Calculated properties

Formula & Symmetry & System & Method & Remark & Result \\
\hline
SrWF5 & C2/c & Mo substituting for W, 1 in 4 & r2SCAN+D3(BJ)-ATM & - & total spin magnetic moment of the cell 12 Bohr magnetons; largest atomic spin magnetic moment 1.942 Bohr magnetons \\
rhombohedral AgMgSc4Zn2 & R-3m & - & r2SCAN+SOC & - & theoretical Eg 0.0 eV \\
BaCaRu3O10 & Cm & - & DFT-r2SCAN & doubtful & cell volume per atom 13 Å³ per atom \\
BaSrPdAl & R3m & neutral Pd vacancy, 28-atom cell & DFT-PBEsol & - & mean density of states in a window of roughly ±0.4 eV centred on EF 0.929 states/eV per atom \\